DFT results

The model's only Ta atom bonded to five N and one Al in the electrode in a stack of Al$_{2}$O$_{3}$ (amorphous) contacted on both sides by TaN(001) was studied in PBEsol on r²SCAN geometries (remark: atoms' shifts narrowly missed their lab check; one small model of the interface; the stack has a lower, rebuilt form), where its initial-state Ta 4f binding-energy shift (relative to the mean line inside the electrode) equals -0.29 eV.